DFT results

baddeleyite (zirconium oxide), (Sr_Zr–Ge_Zr) defect complex, charge -1, spin 1/2, about C1 symmetry, nucleus: Zr with 7 O at 2.07 to 2.21 Å, 2.16 Å from the atom with the most spin
functional: DD-PBE0 on HSE06 geometries
remark: this charge is never the stable one
net spin on the atom (in its Voronoi cell): -0.006 electrons

α-quartz SiO2 (P3221), Ga on Si's site next to S on O's site, charge 0, spin 1/2, about C1 symmetry, nucleus: Si with 3 O at 1.59 to 1.60 Å and 1 S at 2.12 Å, 2.12 Å from the atom with the most spin
functional: DD-PBE0 on HSE06 geometries
net spin on the atom (in its Voronoi cell): 0.006 electrons

hexagonal lanthanum(III) oxide (P-3m1), (v_O–Hf_La) defect complex, charge 0, spin 1/2, on the O site with 4 La at a mean 2.39 Å, about Cs symmetry, nucleus: La with 7 O at 2.37 to 2.78 Å, 3.86 Å from the atom with the most spin
functional: HSE06
remark: this charge is never the stable one
net spin on the atom (in its Voronoi cell): 0.040 electrons
net p spin on the atom (in its PAW sphere): 0.001 electrons
net d spin on the atom (in its PAW sphere): 0.017 electrons
net f spin on the atom (in its PAW sphere): 0.006 electrons

β-trisilicon tetranitride (P6_3/m), point defect Bi_Si, charge 0, spin 1/2, about Cs symmetry, nucleus: Si with 4 N at 1.67 to 1.75 Å, 1.67 Å from the atom with the most spin, mean of 2 alike
functional: HSE06
remark: this charge is never the stable one
net spin on the atom (in its Voronoi cell): 0.005 electrons
net s spin on the atom (in its PAW sphere): -0.001 electrons
net d spin on the atom (in its PAW sphere): 0.003 electrons

c-elemental silicon, (H_i–Se_Si) defect complex, charge 0, spin 1/2, about C3v symmetry, nucleus: Si with 4 Si at 2.36 Å, 5.86 Å from the atom with the most spin, mean of 6 alike
functional: DD-PBE0 on HSE06 geometries
remark: the cell is far too small for this state
net spin on the atom (in its Voronoi cell): 0.009 electrons

ordered Hf0.5Zr0.5O2 (Pc), (F_O–Al_Zr) defect complex, polar orthorhombic phase, Hf and Zr in alternate (001) planes, charge -1, spin 1/2, on the O site with 1 Hf and 2 Zr at a mean 2.11 Å, about C1 symmetry, nucleus: Hf with 7 O at 2.06 to 2.28 Å, 3.57 Å from the atom with the most spin
functional: DD-PBE0 on HSE06 geometries
net spin on the atom (in its Voronoi cell): 0.004 electrons

3C-gallium monophosphide, (v_Ga–S_P) defect complex, charge 0, spin 1, about C3v symmetry, nucleus: P with 4 Ga at 2.36 to 2.38 Å, 3.93 Å from the atom with the most spin, mean of 6 alike
functional: r²SCAN on HSE06 geometries
net spin on the atom (in its Voronoi cell): 0.042 electrons

monoclinic HfO2 (P21/c), S on O's site next to Sn on Hf's site, charge +1, spin 1/2, on the O site with 3 Hf at a mean 2.08 Å, about C1 symmetry, nucleus: Hf with 7 O at 2.05 to 2.31 Å and 1 S at 2.88 Å, 2.88 Å from the atom with the most spin
functional: DD-PBE0 on HSE06 geometries
remark: this charge is never the stable one
net spin on the atom (in its Voronoi cell): -0.008 electrons

β-gallia (C2/m), (Mg_Ga–Fe_Ga) defect complex, charge 0, spin 2, on the Ga site with 6 O at a mean 2.00 Å and the Ga site with 6 O at a mean 2.00 Å, about C1 symmetry, nucleus: Fe with 6 O at 1.79 to 2.10 Å, part of the defect and with the most spin
functional: DD-PBE0 on HSE06 geometries
net spin on the atom (in its Voronoi cell): 3.652 electrons

diamond-cubic Ge (Fd-3m), Cd on Ge's site, at the measured lattice, charge 0, spin 1, about C3v symmetry, nucleus: Ge with 4 Ge at 2.45 Å, 6.12 Å from the atom with the most spin, mean of 6 alike
functional: HSE06
remark: probably depends on the cell's size; sensitive to the k-mesh
net spin on the atom (in its Voronoi cell): 0.018 electrons
net p spin on the atom (in its PAW sphere): 0.011 electrons
net d spin on the atom (in its PAW sphere): 0.001 electrons

C (carbon) (Fd-3m), (v_C–Be_C) defect complex, charge -2, spin 1, about C3v symmetry, nucleus: C with 4 C at 1.54 to 1.56 Å, 2.47 Å from the atom with the most spin, mean of 3 alike
functional: r²SCAN on HSE06 geometries
net spin on the atom (in its Voronoi cell): 0.026 electrons

sinoite (disilicon dinitride oxide), (F_O–F_O) defect complex, charge -1, spin 1/2, about Cs symmetry, nucleus: Si with 3 N at 1.74 to 1.77 Å, 2.94 Å from the atom with the most spin, mean of 2 alike
functional: DD-PBE0 on HSE06 geometries
remark: this charge is never the stable one
net spin on the atom (in its Voronoi cell): 0.024 electrons